compound & symmetry & system & theory & result \\
\hline
ordered AlSe$_{0.5}$S$_{1.5}$ & P$\bar{1}$, triclinic & spin polarisation off & r2SCAN+rVV10 & ρ 2.91 g/cm3; energy of cohesion 4.10 eV atom⁻¹; Fermi-level density of states 0.453 per eV per atom \\
Mg$_2$MnGa$_2$V$_3$O$_2$(PO$_4$)$_4$(OH)F & Pm, monoclinic & - & r2SCAN+U & ρ 3.50 g/cm3; E$_{hull}$ (compound itself excluded from the hull) 105 meV/atom \\
C$_{18}$H$_{16}$N$_4$S$_2$(201) slab & P2$_1$/c, monoclinic & - & r2SCAN+rVV10 & γ$_{surf}$ 0.12 J m⁻² \\
Cr5VO10 & P-1 & - & r2SCAN+U & ρ 4.92 g/cm3 \\
Sc2Rh5AlB2 & P4/mbm & - & r2SCAN meta-GGA & average volume per atom 13.1 Å3/atom \\
TiRh3Bi12 & R-3 & - & r2SCAN+rVV10 & net spin moment 0.00 μ_B/atom \\
Ta$_3$CoB$_3$ & Cmcm, orthorhombic & - & r2SCAN meta-GGA & formation energy from the elements -0.76 eV atom⁻¹ \\
Ca$_2$VMoN$_4$(11$\bar{2}$2) slab & P6$_3$/mmc, hexagonal & - & r2SCAN meta-GGA & γ$_{surf}$ 1.41 J m⁻² \\
Ti2MoFe6 & P-3m1 & - & r2SCAN meta-GGA & average volume per atom 12.9 Å3/atom \\
(CH$_4$ON$_2$)$_2$(As$_4$O$_6$) & P$\bar{4}$m2, tetragonal & - & HSE06+D3 & theoretical minimum direct band gap 5.07 eV; ρ 1.78 g/cm3 \\
Cr2O5 & Pmmn & double counting: following, kelvin: 600 & PBEsol+DMFT at 600 K & share of the density of states projected onto magnetic ions at the poorer edge of that gap 0.00 % \\
Zr$_2$Nb$_6$Fe$_{11}$ & P$\bar{6}$m2, hexagonal & double counting: fixed, bands: pbesol, kelvin: 600 & PBEsol+DMFT at 600 K with a fixed double counting & share of the density of states projected onto magnetic ions at the poorer gap edge in dynamical mean-field theory (0 if there is no gap or a wide band sets it) 0.00 % \\
ε-NbN & P63/mmc & - & PBEsol+DMFT at 600 K with a fixed double counting & share of the density of states projected onto magnetic ions at the poorer gap edge in dynamical mean-field theory (0 if there is no gap or a wide band sets it) 0.00 % \\
AgLaO$_2$ & R$\bar{3}$m, rhombohedral & - & the learned potential PET-MAD, at its own relaxed structure and not DFT's & V$_0$ (MLIP-relaxed structure) 19.29 Å3/atom; ML-potential energy of formation for structures optimised with the same potential -2.372 eV atom⁻¹; ML-potential decomposition energy (negative if stable, all structures relaxed with the same potential) 31 meV/atom \\
Sr3La2Sb4 & P21/c & - & r2SCAN meta-GGA & ρ 5.39 g/cm3; E$_{hull}$ (compound itself excluded from the hull) 33 meV/atom; energy of cohesion 3.97 eV atom⁻¹ \\
LaYC$_2$ & I4/mmm, tetragonal & - & a learned potential, on a structure that the potential relaxed and DFT didn't & equilibrium volume V$_0$ from ML force field relaxation only (no DFT relaxation) 19.21 Å3/atom; energy of formation ΔE$_f$ from a machine-learned interatomic potential at the geometry optimized with that potential rather than DFT -0.111 eV atom⁻¹; MLIP energy above competing phases (MLIP-relaxed structure, no DFT relaxation) 253 meV/atom \\